First-principles data

The (11-20) facet of Mg2PbS3 (#164) (thickness t = 7.6 Å) was studied in HISS, where its calculated minimum direct band gap equals 2.678 eV. Within r²SCAN, a Na-for-Ta substitution in anti-CdI2-type Ta2C (site fraction 1/18) is found to have a lattice parameter a of 3.118 Å, a lattice constant c of 4.953 Å, a mean dopant–neighbour distance over the 3 closest atoms of 2.350 Å and a ΔV/V (per-atom volumes) of 0.767 %. Within HSE06+D3(BJ), ThOI2 (R3m) is found to have a calculated minimum direct band gap of 2.405 eV. A Fe-for-Al substitution (next to 9 Al and 3 Mo) in MoAl5 (#167) (10% Fe substitution) was studied in LDA, where its near-Fermi-level density of states (DOS, window half-width ≈ 0.4 eV) equals 0.533 states/eV per atom, its spin polarization around the Fermi energy equals -8.58 %, its total spin magnetic moment of the cell equals 1.276 Bohr magnetons and its maximum local spin moment equals 1.111 Bohr magnetons. A S-for-P substitution in ordered In0.25Ga0.75P0.25As0.75 (#156) (site fraction 1/4) was studied in r²SCAN, where its lattice parameter a equals 4.059 Å, its lattice constant c equals 13.30 Å, its mean dopant–neighbour distance over the 4 closest atoms equals 2.571 Å and its ΔV/V (per-atom volumes) equals 1.006 %. A Pb-for-Ge substitution (site 3 of 3) in ordered Ge0.75Si0.25 (#51) (site fraction 1/24) was studied in r2SCAN+SOC (remark: doubtful: it includes the strain energy of another functional's geometry), where its substitution energy equals 1.0 eV. Within r2SCAN+SOC, the (100) facet of Ir3Zn7 (#12) (thickness t = 6.7 Å) (remark: doubtful: it includes the strain energy of another functional's geometry) is found to have a surface formation energy of 1.8 J/m^2. A B-for-N substitution (next to 6 Ta) in Ta2NbCN2 (#156) (site fraction 1/8) was studied in r²SCAN, where its substitution energy equals 3.6 eV. A Sb-for-Ti substitution in TiCr2 (#227) (12.5% Sb substitution) was studied in PBEsol, where its near-Fermi-level density of states (DOS, window half-width ≈ 0.4 eV) equals 0.680 states/eV per atom. Within PBEsol, a Sb-for-Sn substitution in MnZnSnO4 (#74) (site fraction 1/4) is found to have a near-Fermi-level density of states (DOS, window half-width ≈ 0.4 eV) of 0.219 states/eV per atom, a total spin magnetic moment of the cell of 0.004 Bohr magnetons and a maximum local spin moment of 3.940 Bohr magnetons. The (010) facet of KSnH (#11) (thickness t = 6.9 Å) was studied in HSE06, where its calculated minimum direct band gap equals 2.146 eV. Within HISS, the (010) facet of Y3Sc7 (#12) (thickness t = 7.0 Å) (remark: doubtful: it includes the strain energy of another functional's geometry) is found to have a surface formation energy of 1.1 J/m^2. Within HSE12, a neutral S-on-W antisite in a sheet of WMoS3Se (36-atom cell) is found to have a calculated widest gap in the density of states around EF of 1.091 eV and a calculated energy gap between occupied and unoccupied states of 1.091 eV. Within Stillinger-Weber (force field), ordered Cd0.6Hg0.4Se0.4Te0.6 (#8) is found to have a mean atomic volume of 31 Å3/atom. Ti4Mo3 (#166) was studied in PBEsol, where its calculated Eg equals 0.0 eV. A neutral Mg-on-Zn antisite defect in Mg2ScZn (#99) (pure-element reservoirs, 32-atom supercell) was studied in LDA (remark: doubtful: it includes the strain energy of another functional's geometry), where its E_form equals 0.5 eV.